Simulation summary

Task: estimate the SevenNet-l3i5 (machine-learned potential) result for a V<sub>N</sub><sup>0</sup> center (site 2 of 5) in ordered Sc<sub>0.625</sub>Al<sub>0.375</sub>N (P-6m2) (48-atom cell, from the pure elements).
Answer: ΔE<sub>f</sub> 3.24 eV

Task: estimate the PET-OMat-S (machine-learned potential) result for a neutral Hf vacancy (6-fold site) in Hf2S2SeTe (P3m1) (24-atom cell, from the pure elements) (remark: doubtful: it includes the strain energy of another functional's geometry).
Answer: ΔE<sub>f</sub> 6.04 eV

Task: estimate the SevenNet-l3i5+D3(BJ) (machine-learned potential) result for a V<sub>H</sub><sup>0</sup> center in HInO<sub>2</sub> (Pmn2<sub>1</sub>) (32-atom cell, from the pure elements).
Answer: ΔE<sub>f</sub> 3.00 eV

Q: What does PBEsol give for a F<sub>i</sub><sup>0</sup> center in spinel ZnCo<sub>2</sub>S<sub>4</sub> (28-atom cell, from the pure elements)?
A: The ΔE<sub>f</sub> is 0.08 eV.

Task: estimate the SevenNet-0 (machine-learned potential) result for a Ba<sub>i</sub><sup>0</sup> center in Ba<sub>2</sub>TiNbO<sub>6</sub> (P4/mmm) (30-atom cell, from the pure elements).
Answer: ΔE<sub>f</sub> 10.36 eV

Task: estimate the r2SCAN result for a V<sub>Al</sub><sup>0</sup> center (site 2 of 2) in dhcp Al (P6<sub>3</sub>/mmc) (48-atom cell, from the pure elements) (remark: doubtful).
Answer: ΔE<sub>f</sub> 1.03 eV

Task: estimate the PBEsol result for a neutral Ta vacancy (site 2 of 2) in Ta3Nb2C5 (C2/m) (30-atom cell, from the pure elements).
Answer: ΔE<sub>f</sub> 4.42 eV

Q: What does PBE give for a V<sub>O</sub><sup>0</sup> center (next to 1 Al and 1 Ta) in ordered AlTa<sub>0.5</sub>Nb<sub>0.5</sub>N<sub>2</sub>O (P1) (30-atom cell, from the pure elements) (remark: doubtful: it includes the strain energy of another functional's geometry)?
A: The ΔE<sub>f</sub> is 5.71 eV.

Task: estimate the AM05 result for a neutral N interstitial in Sc4Ir7Si6 (Im-3m) (34-atom cell, from the pure elements) (remark: doubtful: it includes the strain energy of another functional's geometry).
Answer: ΔE<sub>f</sub> 0.76 eV

Task: estimate the PET-MAD-S 1.6 (machine-learned potential) result for a neutral In-on-As antisite (next to 4 In) in In2GaPAs2 (P3m1) (24-atom cell, from the pure elements).
Answer: ΔE<sub>f</sub> 2.33 eV

Q: What does PBE give for a Li<sub>i</sub><sup>0</sup> center in ordered Sn<sub>0.375</sub>Si<sub>0.625</sub> (P-43m) (32-atom cell, Sn-rich)?
A: The ΔE<sub>f</sub> is 0.12 eV.

Q: What does r²SCAN+D3(BJ)-ATM give for a neutral Se-on-Si antisite in SiSe2 (Ibam) (36-atom cell, Se-rich) (remark: doubtful: it includes the strain energy of another functional's geometry)?
A: The ΔE<sub>f</sub> is 1.66 eV.

Task: estimate the r2SCAN result for a Ca<sub>Li</sub><sup>0</sup> center (next to 3 Li and 3 Si) in Li<sub>4</sub>CaMgSi<sub>2</sub> (R3m) (32-atom cell, from the pure elements) (remark: doubtful: it includes the strain energy of another functional's geometry).
Answer: ΔE<sub>f</sub> 0.48 eV

Q: What does MACE-MPA-0 (machine-learned potential) give for a neutral Al-on-In antisite (site 1 of 2) in In2GaAlO6 (R3) (40-atom cell, from the pure elements)?
A: The ΔE<sub>f</sub> is -2.93 eV.

Task: estimate the PET-OMat-S (machine-learned potential) result for a neutral Si vacancy (site 6 of 7) in CSi7 (P1) (under -0.75% of biaxial strain in the (001) plane (on the ordered crystal's own axes), 32-atom cell, C-rich).
Answer: ΔE<sub>f</sub> 2.37 eV

Task: estimate the PBE result for a V<sub>Ag</sub><sup>0</sup> center in laffittite (AgHgAsS<sub>3</sub>) (36-atom cell, from the pure elements) (remark: doubtful: it includes the strain energy of another functional's geometry).
Answer: ΔE<sub>f</sub> 0.95 eV

Task: estimate the SCAN result for a Te<sub>Ge</sub><sup>0</sup> center in alpha-GeTe (32-atom cell, Te-rich) (remark: doubtful: it includes the strain energy of another functional's geometry).
Answer: ΔE<sub>f</sub> 0.46 eV

Task: estimate the WC result for a B<sub>i</sub><sup>0</sup> center in alpha-rhombohedral B (48-atom cell, from the pure elements) (remark: doubtful: it includes the strain energy of another functional's geometry).
Answer: ΔE<sub>f</sub> 4.47 eV

Task: estimate the PET-OMat-S (machine-learned potential) result for a V<sub>Al</sub><sup>0</sup> center (site 5 of 5) in GaAl<sub>5</sub>P<sub>6</sub> (P3m1) (36-atom cell, from the pure elements).
Answer: ΔE<sub>f</sub> 4.90 eV

Q: What does WC give for a Sb<sub>Bi</sub><sup>0</sup> center in Bi<sub>3</sub>Sb<sub>5</sub> (R3m) (32-atom cell, Bi-rich)?
A: The ΔE<sub>f</sub> is 0.01 eV.

Task: estimate the PBE result for a V<sub>Ge</sub><sup>0</sup> center (3-fold site) in ordered Sn<sub>0.5</sub>Si<sub>1.5</sub>GeC (P3m1) (32-atom cell, from the pure elements) (remark: doubtful).
Answer: ΔE<sub>f</sub> 0.88 eV

Q: What does r2SCAN give for a neutral S-on-Hg antisite (site 2 of 2) in Cd3Hg2S5 (R3m) (30-atom cell, from the pure elements)?
A: The ΔE<sub>f</sub> is 2.31 eV.

Q: What does TPSS give for a V<sub>Sr</sub><sup>0</sup> center in cubic SrTiO<sub>3</sub> (Pm-3m) (40-atom cell, from the pure elements) (remark: doubtful: it includes the strain energy of another functional's geometry)?
A: The ΔE<sub>f</sub> is 8.67 eV.

Task: estimate the PBEsol result for a V<sub>B</sub><sup>0</sup> center (site 3 of 4) in ordered Al<sub>0.5</sub>Ga<sub>0.5</sub>B<sub>2</sub>N<sub>3</sub> (Pm) (24-atom cell, from the pure elements).
Answer: ΔE<sub>f</sub> 7.34 eV